Calculated properties

Within r2SCAN + Landauer transport, N at the Σ19 symmetric tilt GB with boundary plane (116) and tilt axis [1-10] in bcc Mo (interstitial segregant, 1.63 atoms/nm² of boundary) (remark: this method missed its lab check on pure metals' clean boundaries; may not be converged) is found to have a solute contribution to the specific grain boundary resistance of -0.105 fΩ m², a RA of 0.746 fΩ m², a 1 − T̄ (T̄ = mean electron transmission probability) of 48.0 % and an area-normalized Landauer conductance of 0.6428 ×10¹⁵ S/m².
Within r2SCAN + Landauer transport, the zinc impurity at a Σ13 (320)/[001] symmetric tilt grain boundary in face-centered cubic copper (substitutional (Cu replaced), solute loading 4.34 atoms per nm²) (remark: this method missed its lab check on pure metals' clean boundaries; may not be converged) is found to have a solute contribution to the specific grain boundary resistance of -0.005 fΩ m², a RA of 0.113 fΩ m², a 1 − T̄ (T̄ = mean electron transmission probability) of 11.6 % and an area-normalized Landauer conductance of 1.030 ×10¹⁵ S/m².
Cu substituting for Al at the Σ3 (112)[1-10] symmetric tilt grain boundary in CsCl-type NiAl (2.49 solute atoms per nm²) was studied in r2SCAN + Landauer transport (remark: this method missed its lab check on pure metals' clean boundaries; may not be converged), where its solute contribution to the specific grain boundary resistance equals 0.045 fΩ m², its RA equals 0.336 fΩ m², its 1 − T̄ (T̄ = mean electron transmission probability) equals 26.0 % and its area-normalized Landauer conductance equals 0.7745 ×10¹⁵ S/m².
Al solute at the fcc Rh Σ5 (001) twist boundary (substitutional (Rh replaced), solute loading 2.77 atoms per nm²) was studied in PBEsol + Landauer transport (remark: the same calculation in r2SCAN missed its lab check on pure metals' clean boundaries; may not be converged), where its solute contribution to the specific grain boundary resistance equals 0.103 fΩ m², its RA equals 0.525 fΩ m², its 1 − T̄ (T̄ = mean electron transmission probability) equals 55.3 % and its area-normalized Landauer conductance equals 1.055 ×10¹⁵ S/m².